{"compound": "orthorhombic SnHfSi2O8", "space_group": "Cmmm", "method": "HSE06+BSE", "refractive index at 589 nm including excitonic effects": 2.003}
{"compound": "TeO3", "space_group": "R-3c", "system": "+1.6% uniaxial strain along [0001], other dimensions held", "method": "G0W0+BSE", "refractive index at 589 nm including excitonic effects": 2.108}
{"compound": "tetragonal ZrO2", "system": "+4.5% [100]/[001] shear strain", "experiment": "ZrO2 (tetragonal, P42/nmc): refractive index = 2.05 (film, visible region, approximate)", "method": "HSE06+BSE", "refractive index at 589 nm including excitonic effects": 2.336}
{"compound": "rhombohedral Y2LuAlO6", "space_group": "R-3", "system": "lattice fixed to that of La2LuAlO6", "method": "HSE06+BSE", "refractive index at 589 nm including excitonic effects": 2.077}
{"compound": "orthorhombic MgS", "space_group": "Pmmn", "experiment": "MgS (B1, Fm-3m): refractive index = 2.271 (at 589 nm)", "method": "HSE06+BSE", "refractive index at 589 nm including excitonic effects": 2.134}
{"compound": "rock-salt ZnO", "space_group": "Fm-3m", "system": "uniaxial [001] strain of -0.5%", "experiment": "unstrained ZnO (P63mc): refractive index = 2.02", "method": "HSE06+BSE", "refractive index at 589 nm including excitonic effects": 2.240}
{"compound": "8H-SiC", "system": "uniaxial [0001] strain of -1.5%", "experiment": "unstrained SiC (α, P63mc): refractive index = 2.68", "method": "HSE06+BSE", "refractive index at 589 nm including excitonic effects": 2.718}
{"compound": "orthorhombic Mg2ZnO3", "space_group": "Immm", "system": "uniaxial [001] strain of -0.8%", "method": "HSE06+BSE", "refractive index at 589 nm including excitonic effects": 1.948}